Simulation summary

| Compound | Space group | Case | Theory | Remark | Result |
|---|---|---|---|---|---|
| gaseous Zr(OMe)4(CO) | - | name: carbonyltetramethoxozirconium | ωB97X-D3(BJ) | - | Hirshfeld charge of the zirconium atom 0.81 e; min. Hirshfeld charge, single OCH3 ligand -0.23 e; max. Hirshfeld charge per OMe ligand -0.22 e; carbonyl ligand Hirshfeld charge q(CO) 0.11 e |
| clean Ru(0001) | - | reaction MoO2Cl2 → MoOCl2* + O* at a full inhibitor layer of butanethiol (bound by BuSH → C4H9S* + ½ H2; 5.7 per nm²), 1.57 nm² supercell, gas pressure 10 Pa | transition-state theory on optB88-vdW//r2SCAN+rVV10 | not checked against measurements; from a constrained structure, not a true saddle; the inhibitors move aside, over an unknown barrier; the product can fall back, so it assumes a further step that takes 1 s; the top may be a constrained point on the way into the layer; with estimated vibrations | log₁₀ of the net reaction rate per surface site (s⁻¹) at 250 °C, side reactions ignored -13.7; log₁₀ of the net reaction rate per surface site (s⁻¹) at 400 °C, side reactions ignored -10.7; log₁₀ of the net reaction rate per surface site (s⁻¹) at 550 °C, side reactions ignored -10.2 |
| sinoite (Si2N2O) | - | nitrogen–silicon divacancy (V_N–V_Si), charge +1, spin 1, about C1 symmetry, nucleus: N with 2 Si at 1.72 Å, with the most spin | DD-PBE0 on HSE06 geometries | - | isotropic ¹⁴N hfcc 13.0 MHz; ¹⁴N dipolar HFCC A_dip (A∥ = A_iso + 2A_dip) 19.9 MHz; e²Qq/h (¹⁴N) 5.47 MHz; net unpaired spin inside the atomic Voronoi polyhedron 0.872 electrons |
| Ge–H bond scission by HF2⁻(aq) in the GeH(GeH3)2-H cluster model of germanium | - | direct reaction in 1 M etchant without forming an adduct, 3 extra explicit solvent waters | LC-ωPBE-D3(BJ)/SMD//B3LYP-D4 | this method missed its lab check; the change with temperature is unreliable; ωB97M-V's barriers for Ge and SiGe are far above those from measured etch rates | log10(k_Eyring/s⁻¹) per bond at 80 °C with 1 mol/L etchant -9.4 |
| O-substituted TiN(100) (2.8 N per nm² replaced, starting from the bare surface) | - | reaction N(surface) + H2O(g) + 1/2 H2(g) → O(surface) + NH3(g), in-plane supercell area: 0.71 nm2 | r2SCAN+rVV10 | not checked against measurements | integral reaction energy at this coverage, averaged from zero coverage -0.52 eV; ΔE_r averaged over the coverage interval starting at 1.4 nm⁻² and ending at this coverage -0.46 eV |
| clean silicon (111) surface with a 2×2 array of adatoms | - | reaction GeH4(g) → GeH3* + H* (dissociative adsorption; GeH3 goes to the Si adatom and H to the Si rest atom) at an adatom and the nearest rest atom (bare Si and bare Si), 1.54 nm² simulation cell | HSE06-D3(BJ)//r2SCAN+rVV10 | not checked against measurements | E_ads before reaction (negative = bound) -0.39 eV; reaction energy with the separated reactants as the zero of energy, to the product -2.11 eV |
| Cu | Fm-3m | free-standing 1.86 nm thick (111) film, 9 atomic layers, with 9 O atoms/nm² adsorbed in an ordered layer on the top face, 300 K, current along [1-21] | PBEsol on rescaled r2SCAN geometries | not checked against measurements; functionals differ widely on its moments | G_ball/W (ΔE_F = -0.2 eV) 20.8 G₀/nm; G_ball/W (ΔE_F = -0.1 eV) 21.6 G₀/nm; G_ball/W (ΔE_F = +0.1 eV) 21.0 G₀/nm; G_ball/W (ΔE_F = +0.2 eV) 21.2 G₀/nm |
| amorphous InGaZnO4 (cooled at 3 K/ps) | - | Ga atom (bonded to 4 O; 3.60 Å from the defect) at an O vacancy holding one H (charge -1; as H on metal; the missing O was bonded to 1 In and 2 Ga; nearest metals Ga at 1.6 Å, In at 1.6 Å, Ga at 2.2 Å, In at 3.1 Å and Ga at 3.6 Å) | r2SCAN | not checked against measurements; a learned potential made the glass; metals trap two of the electrons, and in HSE06 such forms are almost never as stable as charge +1; without the cell's charged background, about 0.2 eV higher per unit of positive charge; with the core hole its sign may differ | Ga 1s XPS binding energy shift (initial-state approximation) referenced to the mean of all Ga sites in the defect-free film -0.13 eV; change in the atom's initial-state Ga 1s binding energy on introducing the defect -0.12 eV |
| neutral Ti atom interacting with a neutral Br atom in vacuum | - | lowest electronic state found, classical scattering, repulsive part of the potential, vs. center-of-mass energy | scalar-relativistic PBE0 | not checked against measurements | σ_m at 100 eV 4.03 Å²; σ_m at 300 eV 2.43 Å²; σ_m at 1000 eV 1.21 Å²; σ_m at 3000 eV 0.595 Å² |
| gas-phase ion-pair formation e⁻ + TeMe(SMe) → Te(SMe)⁻ + CH3⁺ + e⁻ | - | - | r2SCAN-D4//ωB97X-D3(BJ) | not checked against measurements | reaction threshold energy from thermochemistry at 0 K 10.23 eV |
| rocksalt-structured AlN with substitutional In at a cation fraction of 50% | - | zero external stress, random alloy modelled by one Al24In24N48 SQS | PBEsol | the same calculation in r2SCAN+rVV10 missed its lab check | energy relative to the wurtzite phase 485.5 meV per formula unit |
| O2 adsorbed on the silicon-terminated (112) face of tetragonal MoSi2 already covered with 7.3 oxygen atoms per square nanometer | - | periodic surface cell of 1.24 square nanometres | optB88-vdW//rev-vdW-DF2 | the same calculation in rev-vdW-DF2 missed its lab check on clean surfaces; the surface itself rearranges; the layer rearranges into a lower form than its reference; an adsorbed state may be short-lived; it may split as it lands; the layer has a lower arrangement that the search missed; may include a further rebuilding of the surface | E_ad (negative = bound) -3.80 eV |
| the gas-phase dissociative ionization e⁻ + WH2F3 → WH2F2⁺ + F + 2 e⁻ | - | - | B2GP-PLYP-D3(BJ)//ωB97X-D3(BJ) | not checked against measurements | reaction threshold energy from thermochemistry at 0 K 13.00 eV |
| orthorhombic NiSi | Pnma, no. 62 | free-standing wire, 1.09 nm across and running along [100],, 40 atoms per unit cell, composition Ni20Si20 | PBEsol on rescaled r2SCAN geometries | partly reconstructed from the ideal cut | N(E_F) 0.339 states/(eV atom) |
| non-crystalline Al2O3 carrying 7.2 OH per nm² of surface | - | surface O atom (bonded to H and 2 Al; donating an H bond to O; 2.5 Å below the adsorbate-free surface's top heavy atom) beside intact adsorbed SiCl2, at a coverage of 0.90/nm² | r2SCAN on r2SCAN+rVV10 geometries | one small patch, and a learned potential made the glass; the surface is metastable, as it has a lower form; at best metastable, as a reacted form is lower; a bond of the surface opens | Bader atomic charge q(O) in the electronic ground state -1.61 e; Bader charge of O with the core hole (hole charge included) -0.98 e |
| gas-phase dissociation IrCp(CO)(NCMe) → IrCp(NCMe) + CO | - | NCMe: acetonitrile | B2GP-PLYP-D3(BJ)//ωB97X-D3(BJ) | not checked against measurements | BDE(0 K) 3.10 eV |
| a-Ga-Zn-O (Ga:Zn = 1:1) containing an F_i defect | - | fluoride site in the -1 state, F bound to 2 Zn (2.03, 2.05 Å), E_F at the CB edge, ref. ½F2 | DD-PBE0 | a learned potential made the glass; not checked against measurements; one site in one model | energy of formation for charge state -1 -4.20 eV |
| interstitial O in a stack of amorphous SiO2 between Ru(0001) electrodes with 1.1 more O per nm² | - | 5.8 Å from the electrode's outer plane at interface 1, in the amorphous SiO2, 10.5×10¹³ per cm² | LAK | one site in one model; only one void was searched; not checked against measurements | E_form (E_F = electrode Fermi level, μ referenced to molecular O2) 0.45 eV |
| free-standing (011) slab of polar orthorhombic (Pca21) ZrO2 with 8 cation layers | - | polar along c, added F⁻/H⁺ ion pairs at 1 per 38 Å² cell, anion on the positive face and cation on the negative | r2SCAN on r2SCAN+rVV10 geometries | not checked against measurements; sensitive to the arrangement of H | vacuum level step across the film (positive-polarization side minus negative-polarization side) 2.39 eV |
| short-circuited Ru(0001)/wurtzite ZnO(0001)/Ru(0001) capacitor | - | 8 cation planes thick, hcp Ru strained to fit the film, abrupt single-domain model | LDA on r2SCAN+rVV10 geometries | the same calculation in r2SCAN+rVV10 missed its lab check; carriers spilled into the film in r2SCAN+rVV10, so barriers and fields reflect a pinned band edge, not the interface; includes any change in the interface's bonding | Δφ_Bn on switching P from pointing toward the electrode to pointing away from it -0.90 eV |
| H2O adsorbed on hydroxylated bixbyite In2O3(111), with 3.4 bridging OH per nm² | - | coverage 0.56 per nm², intact | r2SCAN+rVV10 | - | net QTAIM charge of the adsorbate 0.01 e; E_vac(after adsorption) − E_vac(before adsorption) -0.04 eV |
| bis(N,N'-diisopropylacetamidinato)magnesium adsorbed on α-cristobalite SiO2(101) with 4.9 single silanols per nm² | - | molecular adsorption, coverage 0.61 nm⁻² | r2SCAN+rVV10 | at best metastable, as a reacted form is lower in r2SCAN+rVV10 | energy cost of deforming the surface to its adsorbed geometry 0.84 eV; adsorbate preparation energy 0.88 eV; adsorbate-surface interaction energy relative to the deformed fragments -3.23 eV; non-local van der Waals contribution to the adsorption energy -0.91 eV |
| elementary step CH3OH* → CH3O* + H* at the Co/Si-terminated (100) surface of CoSi | - | - | rev-vdW-DF2 | not checked against measurements | reaction energy at infinite separation of the adsorbed species -0.44 eV |
| 5-layer stack of WSe2 in AbA CaC AcA BaB AbA stacking | - | stacking notation starts at the bottom, capitals mark anions | LDA | not checked against measurements; the LDA lacks long-range dispersion | binding energy per interface between layers 12.93 meV/Å^2 |